DFT results

Within HSE06+D3(BJ), a 2D sheet of SbVS4 (C2/m, No. 12) (1-layer) is found to have an IP of 6.78 eV. Within DFT-PBEsol, IrSbP(010) (P2_1/c, No. 14) (12.3 Å thick) is found to have an IP of 4.94 eV. Within DFT-r2SCAN, AuAsTe(100) (C2/m, No. 12) (5.7 Å thick) is found to have an IP of 4.94 eV. BaPdO3(11-20) (P6_3mc, No. 186) (5.7 Å thick) was studied in DFT-HSE06, where its IP equals 5.69 eV. Within DFT-r2SCAN, the (001) surface of TlCl (Fm-3m) (12.7 Å film) is found to have an IP of 5.75 eV. Within optB88-vdW, the (010) surface of Tl2PdClBr3 (Amm2) (20.2 Å film) is found to have an IP of 5.27 eV. Al2GeO5(001) (Cmcm, No. 63) (14.2 Å thick) was studied in DFT-r2SCAN, where its IP equals 8.38 eV. Within DFT-r2SCAN, In2HfSiO7(010) (Cm, No. 8) (8.8 Å thick) is found to have an IP of 7.15 eV. Within DFT-PBEsol, a film, in (100) orientation, of Fr4OCl2 (~14 Å thick, indexed on the ordered crystal's axes, outermost Fr replaced by Cs) is found to have an IP of 2.21 eV. Within DFT-r2SCAN, Li4CuNBr2(100) (Immm, No. 71) (3.6 Å thick) is found to have an IP of 4.60 eV. Within HISS, a (100) film of InGaN2 (about 8 Å thick ({11-20} on the underlying hexagonal axes), with Y for the outermost In) is found to have an IP of 4.66 eV. Within DFT-r2SCAN, BaRuPtO6(11-20) (P312, No. 149) (10.5 Å thick) is found to have an IP of 5.64 eV. Within TASK, a 2D sheet of Ca2SCl2 (R-3m, No. 166) (3-layer-thick film) is found to have an IP of 7.55 eV. Within DFT-HSE06, SrPtO3(110) (Cmcm, No. 63) (9.2 Å thick) is found to have an IP of 5.58 eV. In4GaAs4Sb(010) (Cm, No. 8) (8.6 Å thick) was studied in r²SCAN+D3(BJ)-ATM, where its IP equals 5.05 eV. Within DFT-HSE06, Ga3NAsSb(010) (Cm, No. 8) (3.8 Å thick) is found to have an IP of 5.76 eV.